DFT results

Zn$_2$AgBO$_4$ (I$\bar{4}$2m) by DFT-HSE06 => calculated bandgap 2.13 eV
(100)-oriented Sn$_4$La$_5$ surface (Pnma) by DFT-r2SCAN => WF 2.71 eV
C15 HfNi2 (Fd-3m), (331) surface, no spin by DFT-PBEsol => E$_{surf}$ 2.43 J/m^2
PbHf2O5 (Cmmm) by G0W0 with spin-orbit coupling => calculated bandgap 2.69 eV
CoMo$_3$Zr$_2$ (P6$_3$/mmc) by DFT-r2SCAN => volume 17.2 Å³/atom
Zr$_6$ON$_5$ (C2/m) by DFT-r2SCAN => shear modulus of elasticity 137 GPa, E-modulus 347 GPa
ZnPd$_3$Hf$_2$ (P$\bar{3}$m1) by DFT-r2SCAN => D$_{calc}$ 12.14 g/cm^3, formation energy with respect to competing phases 80 meV atom⁻¹, cohesive energy E$_c$ 5.07 eV/atom, Fermi-level density of states 0.57 per eV per atom
(0001)-oriented SnNb$_2$B surface (P6$_3$/mmc), sites: 1 by RPA, on RPBE's structures => fluorine adsorption energy in the random phase approximation -2.26 eV
InY$_3$O$_6$ (R$\bar{3}$) by HSE06 with spin-orbit coupling where it matters, over all directions => m$_e$* 0.47 mₑ
BaMg2S3 (Immm) by r2SCAN+rVV10 => D$_{calc}$ 3.42 g/cm^3, formation energy with respect to competing phases 24 meV atom⁻¹, cohesive energy E$_c$ 4.43 eV/atom
Ba$_8$Zn$_7$RhC$_8$O$_{24}$F$_{16}$ (Pm) by DFT-r2SCAN => shear modulus of elasticity 34 GPa, E-modulus 87 GPa
(211)-oriented RuZn$_{12}$Cd$_3$Se$_{16}$ surface (I$\bar{4}$2m) by DFT-r2SCAN => E$_{surf}$ 0.57 J/m^2
PtNiCa$_2$P$_2$ (Pmc2$_1$) by DFT-HSE06 => calculated bandgap 0.32 eV
ZnMg$_2$O$_3$ (Cmc2$_1$) by DFT-HSE06 => calculated bandgap 4.31 eV
Nd$_2$BaS$_4$ (I$\bar{4}$2d) by DFT-HSE06 => formation energy per atom -2.29 eV/atom
K$_3$SbSe$_4$ (R3c) by r2SCAN, averaged at 300 K, over all directions => direction-averaged hole mass 1.75 mₑ
(22$\bar{1}$)-oriented Bi$_8$Ga$_{15}$RuP$_8$ surface (P1) by DFT-r2SCAN => E$_{surf}$ 0.59 J/m^2
WP (P-6m2) by DFT-r2SCAN => shear modulus of elasticity 156 GPa, E-modulus 388 GPa
InIBr (C2) by r2SCAN+rVV10 => formation energy per atom -0.72 eV/atom
PdCd$_6$O$_8$ (Fm$\bar{3}$m) by DFT-HSE06 => calculated bandgap 1.56 eV
Co$_{12}$Zr$_2$P$_7$ (P$\bar{6}$) by DFT-r2SCAN => net magnetic moment μ 0.35 μB/atom
BeZnTe$_2$ (I$\bar{4}$2d) by DFT-r2SCAN => r2SCAN electronic dielectric constant 7.39
Ga24Al7SbN32 (P1) by r2SCANh => calculated bandgap 1.57 eV
K2PdAs2 (Cmcm), (110) surface by r2SCAN+rVV10 => E$_{surf}$ 0.36 J/m^2